Compound & Symmetry & System & Functional & Remark & Result \\
\hline
VNb$_3$Ta$_4$C$_8$ & No. 10 & neutral missing Ta atom (site 1 of 3), 32-atom cell & r2SCAN+D3(BJ) & - & N(E) within ~0.4 eV of E$_F$ 0.351 states/eV per atom \\
Sn2Si5 & P1 & B substituting for Si (site 10 of 10), 1 in 20 & HSE06 hybrid DFT & - & N(E) within ~0.4 eV of E$_F$ 0.073 states/eV per atom \\
ordered Zr$_{0.5}$Ti$_{0.5}$PdCuAl & No. 115 & W on the Ti site, 1 in 4 & HSE06 hybrid DFT & - & N(E) within ~0.4 eV of E$_F$ 0.223 states/eV per atom \\
NiNb$_2$Si$_2$ & No. 12 & - & r2SCAN+rVV10 & - & N(E) within ~0.4 eV of E$_F$ 0.313 states/eV per atom \\
Zr$_2$LaBaN$_5$ & No. 123 & - & r2SCAN+rVV10 & - & N(E) within ~0.4 eV of E$_F$ 0.567 states/eV per atom \\
W$_3$Nb$_5$ & No. 123 & neutral missing Nb atom (site 1 of 3), 32-atom cell & GGA-PBEsol & - & N(E) within ~0.4 eV of E$_F$ 0.966 states/eV per atom \\
Ru$_3$NbTaTi & No. 99 & - & HSE06 hybrid DFT & - & N(E) within ~0.4 eV of E$_F$ 0.505 states/eV per atom \\
Au$_3$BaSi & No. 12 & neutral missing Au atom (8-fold site), 30-atom cell & BEEF-vdW & - & N(E) within ~0.4 eV of E$_F$ 0.365 states/eV per atom \\
Fe$_2$Ba$_2$OSe$_2$F$_2$ & No. 139 & - & GGA-PBEsol & - & N(E) within ~0.4 eV of E$_F$ 0.421 states/eV per atom; spin polarization ratio near the Fermi energy -40.68 %; maximum spin magnetic moment on a single atom 3.286 μ_B \\
Hf3Co2Cu3 & P31m & Ir substituting for Co, 1 in 6 & optB88-vdW & - & N(E) within ~0.4 eV of E$_F$ 0.727 states/eV per atom \\
Hf$_3$Ti$_2$C$_3$N$_2$ & No. 160 & neutral H interstitial, 40-atom cell & GGA-PBEsol & - & N(E) within ~0.4 eV of E$_F$ 0.258 states/eV per atom \\
Si$_2$CGe & No. 8 & neutral missing Si atom (site 6 of 8), 48-atom cell & GFN1-xTB (tight binding) & - & N(E) within ~0.4 eV of E$_F$ 0.211 states/eV per atom \\
CuPdYLa & No. 216 & - & DFT-LDA & - & N(E) within ~0.4 eV of E$_F$ 0.806 states/eV per atom \\
GaSc$_8$B$_{18}$ & No. 12 & close pair & r2SCAN meta-GGA & - & N(E) within ~0.4 eV of E$_F$ 0.251 states/eV per atom; binding energy E$_b$ of the defect pair (negative for attraction) 0.040 eV \\
ordered Ta$_{0.375}$Nb$_{0.625}$As$_{0.375}$P$_{0.625}$ & No. 1 & - & GGA-PBEsol & - & N(E) within ~0.4 eV of E$_F$ 0.226 states/eV per atom \\
Pt2Al3 & P-3m1 & Zr substituting for Al (6-fold site), 1 in 18 & optB88-vdW & - & N(E) within ~0.4 eV of E$_F$ 0.230 states/eV per atom \\
ordered GdNi$_4$Si$_{0.5}$Ge$_{0.5}$ & No. 71 & - & HSE06 hybrid DFT & - & N(E) within ~0.4 eV of E$_F$ 0.397 states/eV per atom; spin polarization ratio near the Fermi energy 5.91 %; maximum spin magnetic moment on a single atom 7.149 μ_B; excess enthalpy over a mechanical mixture of Cmmm GdNi$_4$Si and Cmmm GdNi$_4$Ge -0.130 meV/atom \\
Sn$_8$Co & No. 157 & neutral Sn self-interstitial, 27-atom cell & r2SCAN meta-GGA & - & N(E) within ~0.4 eV of E$_F$ 0.440 states/eV per atom \\
ordered Ge$_{0.5}$Si$_3$Sn$_{0.5}$C$_3$ & No. 8 & neutral missing Si atom (site 4 of 6), 42-atom cell & r2SCAN meta-GGA & - & N(E) within ~0.4 eV of E$_F$ 0.181 states/eV per atom \\
Nb$_2$CSe$_2$ & - & P on the C site in a sheet, 1 in 9 & DFT-LDA & - & N(E) within ~0.4 eV of E$_F$ 0.244 states/eV per atom \\
A15 niobium-tin & - & Ta on the Nb site, 1 in 24 & r2SCAN+SOC & doubtful: the cells may differ in a second way, such as a distortion that only some of them made, so their differences needn't come from the stated change & N(E) within ~0.4 eV of E$_F$ 1.070 states/eV per atom \\
Ir3Ni5Si8 & Cm & neutral Ir vacancy (6-fold site), 32-atom cell & r2SCAN meta-GGA & - & N(E) within ~0.4 eV of E$_F$ 0.232 states/eV per atom \\
Ir$_5$Mo$_4$Mg & No. 123 & neutral missing Mg atom, 40-atom cell & GGA-PBEsol & - & N(E) within ~0.4 eV of E$_F$ 0.709 states/eV per atom \\
Fe$_4$VSc & No. 216 & Ta on the Sc site, 1 in 4 & r2SCAN meta-GGA & doubtful & N(E) within ~0.4 eV of E$_F$ 0.807 states/eV per atom; spin polarization ratio near the Fermi energy -33.04 %; net spin magnetization integrated over the cell 25.08 μ_B; maximum spin magnetic moment on a single atom 2.557 μ_B \\